Sr2PtZn intermetallic [P21/m], (100) surface, 17.3 Å thick film by N12 (remark: doubtful: it includes the strain energy of another functional's geometry) → γ_surf 0.51 J/m²
Au3Cu intermetallic [Pmmm], (110) surface, 8.1 Å thick film by LDA (remark: doubtful: it includes the strain energy of another functional's geometry) → γ_surf 1.51 J/m²
magnesium sulfide MgS [P42/mnm], (001) surface, 10.2 Å thick film by PET-OMat-S (machine-learned potential) → γ_surf 0.60 J/m²
Ti2PdCu2 intermetallic [P4/nmm], (110) surface, 9.0 Å thick film by HSEsol (remark: doubtful: it includes the strain energy of another functional's geometry) → γ_surf 2.00 J/m²
thallium lead bromide TlPbBr3 [Cmcm], (100) surface, 8.7 Å thick film by LDA (remark: doubtful: it includes the strain energy of another functional's geometry) → γ_surf 0.26 J/m²
beryllium silver iodide BeAg2I4 [I-42m], (101) surface, 5.6 Å thick film by HSE06 → γ_surf 0.06 J/m²
NbRuGe [P-6m2], (11-20) surface, 6.4 Å film by r2SCAN+D3(BJ)+SOC → γ_surf 2.75 J/m²
Cd3ZnS4 [R3m], (11-20) surface, 8.1 Å film by PET-OMat-S (machine-learned potential) → γ_surf 0.32 J/m²
InSbTe2 [R-3m], (10-10) surface, 7.7 Å thick film by r²SCAN → γ_surf 0.25 J/m²
MgGa5 intermetallic [C2/m], (110) surface, 7.3 Å thick film by r²SCAN (remark: doubtful: it includes the strain energy of another functional's geometry) → γ_surf 0.41 J/m²
Ru2Ni3Al5 [Cmmm], (100) surface, 6.1 Å film by PET-OMat-S (machine-learned potential) → γ_surf 1.89 J/m²
Y6GaSn2 intermetallic [P-62m], (10-10) surface, 21.3 Å thick film by r²SCAN → γ_surf 1.04 J/m²